{"formula": "ligand-exchange pathway from GeCl4 + AlH(CH3)2 to GeHCl3 + Al(CH3)2Cl in the gas phase", "xc": "ωB97X-D3(BJ)", "Ge-Cl distance (reacting bond in the first reactant) [Å]": 2.11, "Ge-Cl Mayer bond order (reacting bond in the first reactant)": 1.12, "Hirshfeld charge on the Ge in the first reactant [e]": 0.42, "Al-H distance (reacting bond in the second reactant) [Å]": 1.59, "Al-H Mayer bond order (reacting bond in the second reactant)": 0.94, "Hirshfeld charge on the Al in the second reactant [e]": 0.55}
{"formula": "clean Ru(0001)", "case": "reaction Ru(dmbd)(CO)3 → C9H9O3Ru* + H* (by C-H scission; Ru(dmbd)(CO)3 = tricarbonyl(2,3-dimethylbutadiene)ruthenium) at a full inhibitor layer of acetic acid (bound by AcOH → C2H3O2* + ½ H2; 7.6 per nm²), less one molecule per cell,, 1.57 nm² surface unit cell, gas-phase pressure of 10 Pa", "xc": "transition-state theory on r²SCAN+rVV10", "remark": "not checked against measurements; with estimated vibrations", "Arrhenius activation energy of the reaction from the adsorbed state (250 °C) [eV]": 1.98, "log10 of the prefactor of the reaction from the adsorbed state in s⁻¹ (250 °C)": 11.7, "log10 of the rate constant of the reaction from the adsorbed state in s⁻¹ (250 °C)": -7.3, "log10 of the reaction probability per collision (250 °C)": -21.7}
{"formula": "thermal ALD of Rh on Rh(111) from Rh(acac)3, then chd", "case": "doses: 10 Pa for 2 s then 100 Pa for 10 s, with 5 s purges, acac: acetylacetonate, chd: 1,3-cyclohexadiene", "xc": "a mean-field microkinetic model on RPBE//rev-vdW-DF2 (worse than guessing on published processes)", "remark": "this model missed its lab check; the model has no sink for the precursor's carbon, so any that stays limits growth; no growth of Rh; that may be false, as this functional puts deposition too far uphill", "net Rh growth per cycle (100 °C) [atoms/nm²]": 0.00, "net Rh growth per cycle (200 °C) [atoms/nm²]": 0.00, "net Rh growth per cycle (300 °C) [atoms/nm²]": 0.00, "net Rh growth per cycle (400 °C) [atoms/nm²]": 0.00}
{"formula": "Ta(HBr)NBr3* → TaNBr3* + HBr* on the N-terminated ε-TaN(10-11) surface", "xc": "r²SCAN+rVV10//rev-vdW-DF2", "remark": "this method puts whole depositions too far uphill", "reaction energy (each species adsorbed separately) [eV]": -1.00}
{"formula": "isolated neutral Cu–Tc diatomic system", "case": "lowest electronic state found, unrestricted calculation", "xc": "scalar-relativistic r²SCAN", "expectation value of S² (1.3 Å apart)": 2.01, "expectation value of S² (1.4 Å apart)": 2.04, "expectation value of S² (1.5 Å apart)": 6.02, "expectation value of S² (1.6 Å apart)": 6.10, "expectation value of S² (1.8 Å apart)": 6.11, "expectation value of S² (2 Å apart)": 6.11}
{"formula": "aqueous cleavage of the Si-N bond of Si(NHSiH3)3-NH2 (a cluster model of silicon nitride) by NH2OH (by its O)", "case": "associative attack at 1 molar etchant, with 3 more water molecules included explicitly", "xc": "ωB97M-V/SMD//B3LYP-D4", "remark": "this method missed its lab check; ωB97M-V's Si-N barriers are far below those from measured etch rates", "Gibbs energy barrier at 25 °C (largest rise from the reactants or any minimum reached first) [kJ/mol]": 72.1, "log10 of the Eyring rate per bond in s⁻¹ (25 °C, 1 mol/L of etchant)": 0.2, "log10 of the second-order Eyring rate constant per bond in L mol⁻¹ s⁻¹ (25 °C, dilute limit)": 0.2}
{"formula": "amorphous Al2O3 with 7.2 OH per nm²", "case": "MoCl5 adsorbed on a full inhibitor layer of hexanethiol (bound by HexSH + OH* → C6H13S* + H2O; 4.5 per nm²), less one molecule per cell,, 1.11 nm² cell", "xc": "r²SCAN+rVV10", "remark": "one patch of a glass that a learned potential made; the slab has a lower form", "shortest distance from the molecule's Cl to an inhibitor's H [Å]": 2.67, "height of the precursor's Mo above the undisturbed layer's top heavy atom [Å]": -2.8, "net Bader charge of the adsorbed molecule [e]": -0.31}
{"formula": "4H-SiC", "case": "Zr atom occupying a C lattice site, Wyckoff 2a site, 4-fold coordinated by Si, mean neighbour distance 1.89 Å", "xc": "r²SCAN with HSE06 band edges", "remark": "less sure for a partly filled d or f shell; the host's gap may be too narrow", "transition level above valence band (+2/+1) [eV]": 1.72, "transition level below conduction band (+2/+1) [eV]": 1.42, "transition level above valence band (+1/0) [eV]": 2.52, "transition level below conduction band (+1/0) [eV]": 0.61, "transition level above valence band (0/-1) [eV]": 2.85, "transition level below conduction band (0/-1) [eV]": 0.29}
{"formula": "gaseous ReMe4", "case": "name: tetramethylrhenium", "xc": "ωB97M-V//ωB97X-D3(BJ)", "change in the cation's energy on relaxing from the neutral's geometry [eV]": -0.12, "change in the anion's energy on relaxing from the neutral's geometry [eV]": -0.20}
{"formula": "diamond (C)", "case": "B interstitial, ground-state structure at each charge state q", "xc": "r2SCAN meta-GGA", "remark": "a doubtful state", "transition level above valence band (+1/0) [eV]": 0.63, "pressure coefficient of the transition level's height above the valence band (+1/0) [meV/GPa]": 3, "pressure coefficient of the transition level's depth below the conduction band (+1/0) [meV/GPa]": 2}
{"formula": "the gas-phase dissociative electron attachment e⁻ + HfCl(OH)3 → HfCl(OH)2 + OH⁻", "xc": "B2GP-PLYP-D3(BJ)//ωB97X-D3(BJ)", "remark": "not checked against measurements", "thermochemical threshold energy at 0 K [eV]": 3.98}
{"formula": "the gas-phase reaction CH3C(O)OH + Si(NH2)(OSiH3)3 → NH3 + Si(OSiH3)3(OC(O)(CH3))", "case": "second reactant: a molecular model of an amino group on oxide; surface modeled: silicon oxynitride", "xc": "PBE0-D3(BJ)//ωB97X-D3(BJ)", "remark": "not checked against measurements", "activation enthalpy at 298 K (from separated reactants, singlet path) [kJ/mol]": -21.6}
{"formula": "amorphous MoO3 surface bearing 4.1 OH groups per square nanometer, a model of the native oxide on Mo metal", "case": "MoO2Cl2 adsorbed on a full inhibitor layer of 3-hexyne (bound by hexyne + H* → C6H11*; 2.7 per nm²), slab cell with a surface area of 1.46 nm²", "xc": "transition-state theory on HSE06-D3(BJ)//r²SCAN+rVV10", "remark": "not checked against measurements; one patch of a glass that a learned potential made; with estimated vibrations", "Arrhenius activation energy of molecular desorption (400 °C) [eV]": 0.67, "log10 of the rate constant of molecular desorption in s⁻¹ (250 °C)": 11.6, "log10 of the rate constant of molecular desorption in s⁻¹ (400 °C)": 13.1}
{"formula": "gas-phase dissociation SiMe2(NMe2) → SiMe2 + NMe2", "xc": "CCSD(T)//ωB97X-D3(BJ)", "remark": "not checked against measurements", "bond dissociation energy at 0 K [eV]": 2.92}
{"formula": "amorphous phase of In-Ga-Zn-O with 5:1:6 cation stoichiometry", "case": "In atom (bonded to 6 O; to 5 O without the defect; 3.67 Å from the defect) at interstitial H (charge -1; as H on metal; nearest metals In at 1.9 Å, In at 2.0 Å, In at 2.2 Å, Zn at 2.9 Å and In at 3.5 Å)", "xc": "HSE06 on r²SCAN geometries", "remark": "such values missed their lab check, which had only other elements; a learned potential made the glass; usually not the lowest form at this charge; includes a lasting rearrangement of the glass", "quadrupole coupling C_Q of ¹¹⁵In [MHz]": -138}
{"formula": "Sc3RuC4 (scandium ruthenium carbide)", "sg": "Immm", "case": "r2SCAN-optimized geometry with lattice parameters a < b < c", "xc": "r²SCAN + Boltzmann transport with a constant relaxation time", "remark": "this method missed its lab check on Hall coefficients for a constant mean free path; the lattice has imaginary phonons at 295 K in one or more functionals; the mean Hall coefficient's sign depends on the scattering that is assumed; so anisotropic that a polycrystal's value can lie far from the mean", "ordinary weak-field Hall coefficient at 295 K (negative if electron-like) (field along a) [×10⁻¹⁰ m³/C]": 2.20, "ordinary weak-field Hall coefficient at 295 K (negative if electron-like) (field along b) [×10⁻¹⁰ m³/C]": 6.16, "ordinary weak-field Hall coefficient at 295 K (negative if electron-like) (field along c) [×10⁻¹⁰ m³/C]": 1.23, "ordinary weak-field Hall coefficient at 295 K (negative if electron-like) (averaged over directions) [×10⁻¹⁰ m³/C]": 3.20}
{"formula": "β-Si3N4(0001) with 6.0 NH2 and 6.0 NH per nm²", "case": "etch step (*N)2SnF2 + HF(g) + H2O(g) → (*N)SnF3···*NH + H2O(g) (HF adding across the Sn-N back bond, with H2O as the proton's relay; once the site has reacted with 1 HF; Sn in place of the reacting Si atom; the site also has a dative bond to *NH2), 1.50 nm² cell", "xc": "HSE06-D3(BJ)//r²SCAN+rVV10", "calculated gap of the thin slab with its surface states (before the step) [eV]": 4.42, "highest occupied level of the slab (before the step, relative to vacuum) [eV]": -5.31, "lowest unoccupied level of the slab (before the step, relative to vacuum) [eV]": -0.89, "calculated gap of the thin slab with its surface states (at the transition state) [eV]": 4.48, "calculated gap of the thin slab with its surface states (after the step, with any gaseous product gone) [eV]": 4.61, "highest occupied level of the slab (after the step, with any gaseous product gone, relative to vacuum) [eV]": -5.59}
{"formula": "an In dangling bond (backed by two As and one O) with added Cl near the interface of HfO2 on In-terminated InAs(001)", "case": "0.2 Å into the InAs from interface 1, the upper cation-terminated (001) face of InAs against HfO2", "xc": "HSE06 hybrid DFT", "remark": "one site in one model; the passivant also bonds to other atoms", "net spin moment (charge state 0) [μB]": 0.00, "length of the Cl atom's shortest bond, to In (charge state 0) [Å]": 2.556, "intrinsic atomic orbital (IAO) charge of the Cl atom (charge state 0) [e]": -0.30}
{"formula": "low-density non-crystalline InGaZnO4 (mass density 5.53 g/cm³)", "case": "In atom (neighbours O at 2.03, 2.14, 2.14 and 2.27 Å; H at 1.87 Å; nearest metal Zn at 3.19 Å; 1.87 Å from the defect) at an O vacancy holding one H (charge 0; as H on metal; the missing O was bonded to 2 In and 1 Zn; nearest metals Zn at 1.9 Å, In at 2.2 Å, In at 2.2 Å, In at 3.2 Å and Zn at 3.2 Å)", "xc": "r2SCAN meta-GGA", "remark": "a learned potential made the glass; it may ionize in a larger cell; this form is never the stable one in HSE06", "net s spin on the atom (in its PAW sphere) [electrons]": 0.005, "net p spin on the atom (in its PAW sphere) [electrons]": 0.009, "net d spin on the atom (in its PAW sphere) [electrons]": 0.002}
{"formula": "one Cl atom replacing one O atom in amorphous In-Ga-Zn oxide (In:Ga:Zn atomic ratio 2:2:1)", "case": "Fermi level at the conduction-band minimum, relative to ½Cl2 and ½O2", "xc": "HISS", "remark": "a learned potential made the glass; not checked against measurements", "standard deviation over sites of the formation energy (charge +1) [eV]": 0.83}
{"formula": "the gas-phase reaction Al(N(CH3)2)Br2 → AlHBr2 + CH3NCH2", "xc": "r²SCAN+rVV10//PBE0-D3(BJ)", "remark": "the same calculation in ωB97M-V missed its lab check on main-group barriers; the saddle lies below the separated products", "activation enthalpy at 298 K (one step) [kJ/mol]": 147.5}
{"formula": "6-cation-layer brookite TiO2(001) slab in vacuum", "case": "NH3 adsorbed on both surfaces at 1 per 50 Å² each, indexed to lattice parameters 9.2, 5.4 and 5.1 Å", "xc": "r²SCAN+rVV10", "remark": "not checked against measurements; sensitive to the arrangement of H", "magnitude of the difference between its faces' vacuum levels [eV]": 0.00, "change in ionisation energy from the bare film (from the bulk band edge, mean of both faces) [eV]": -1.07}
{"formula": "gaseous MoCp(allyl)(CO)⁺", "case": "doublet, cation of: (allyl)(carbonyl)(cyclopentadienyl)molybdenum", "xc": "ωB97X-D3(BJ)", "zero-point energy [eV]": 4.509}
{"formula": "gaseous MoMeCl4", "case": "name: tetrachloro(methyl)molybdenum", "xc": "binary-encounter-Bethe (BEB) theory on Hartree-Fock orbitals with an ωB97M-V threshold", "remark": "not checked against measurements; Hartree-Fock's electronic state may differ from DFT's", "total electron-impact ionization cross section at 10 eV [Å²]": 0.0659, "total electron-impact ionization cross section at 12 eV [Å²]": 0.239, "total electron-impact ionization cross section at 15 eV [Å²]": 1.88, "total electron-impact ionization cross section at 20 eV [Å²]": 6.37, "total electron-impact ionization cross section at 30 eV [Å²]": 12.5, "total electron-impact ionization cross section at 50 eV [Å²]": 17.6}
{"formula": "Zr5Pd9P7 (zirconium palladium phosphide)", "sg": "Amm2", "case": "at the r2SCAN equilibrium geometry, lattice constants ordered a < c < b", "xc": "HSE06 hybrid DFT", "mean Fermi velocity [×10⁵ m/s]": 2.79}
{"formula": "H-transfer step from adsorbed Mo(C2H5)I3 to the Mo(110) surface, Mo(C2H5)I3* → Mo(C2H4)I3* + H*", "xc": "rev-vdW-DF2", "C-H distance in the transition state (breaking bond) [Å]": 1.40, "magnitude of the transition state's imaginary frequency (rigid slab) [cm-1]": 697, "net Bader charge on the adsorbate in the transition state [e]": -1.57, "zero-point correction to the forward barrier [eV]": -0.21}
{"formula": "GaN(0001), with H on three in four of the top Ga atoms", "case": "band of the Ga-H stretch of GaH bonded to three N (9 modes per cell), A_cell = 1.0 nm²", "xc": "rev-vdW-DF2", "remark": "the slab has an unscreened polarization field", "harmonic wavenumber (intensity-weighted mean) [cm-1]": 1949}
{"formula": "intermediate in the aqueous cleavage of the Si-C bond of Si(OSiH3)3-CH3 (a cluster model of a low-k organosilicate) by HF2⁻", "case": "3 further explicit waters, etchant at 1 mol/L, associative path; at this point: adduct", "xc": "ωB97M-V/SMD//B3LYP-D4", "Si-C Wiberg bond order (bond to the leaving group)": 0.80, "intrinsic atomic orbital charge on the central Si [e]": 1.79, "intrinsic atomic orbital charge on the leaving C [e]": -0.91, "Si-F Wiberg bond order (new bond)": 0.44}
{"formula": "the gas-phase dissociation C2F3I⁺ → CFICF⁺ (rearranged) + F", "case": "parent molecule: trifluoroiodoethylene", "xc": "ωB97M-V//ωB97X-D3(BJ)", "remark": "not checked against measurements", "dissociation energy at 0 K [eV]": 5.18}
{"formula": "(101) surface of α-cristobalite SiO2 with a single-silanol density of 4.9 nm⁻²", "case": "surface O atom (bonded to Si, and to In of the adsorbate; 0.1 Å above the adsorbate-free surface's top heavy atom; one of 2 alike) beside reacted In(NMe2)3 (turned into C6H20InN3 (with H2 from the slab, on O)), at a coverage of 0.61/nm²", "xc": "HSE06 ΔSCF on r²SCAN+rVV10 geometries", "remark": "its lab check passed, but had no case like this; other products may be lower", "core-level O 1s binding energy (from the vacuum level of the adsorbate-free surface, calibrated to one measured line) [eV]": 535.99, "core-level O 1s binding-energy shift (relative to the substrate's own line) [eV]": -1.97}
{"formula": "gas-phase dissociative ionization e⁻ + GeH2(iBu) → GeH(iBu) + H⁺ + 2 e⁻", "xc": "ωB97M-V//ωB97X-D3(BJ)", "remark": "not checked against measurements", "thermochemical threshold energy at 0 K [eV]": 15.76}
{"formula": "the gas-phase reaction Zn(OiPr)2 + H2S → Zn(OiPr)(SH) + iPrOH", "xc": "ωB97M-V//PBE0-D3(BJ)", "remark": "not checked against measurements", "reaction enthalpy at 298 K [kJ/mol]": -56.1, "Gibbs energy of reaction at 298 K and 1 bar [kJ/mol]": -67, "Gibbs energy of reaction at 500 K and 1 bar [kJ/mol]": -76, "Gibbs energy of reaction at 700 K and 1 bar [kJ/mol]": -86}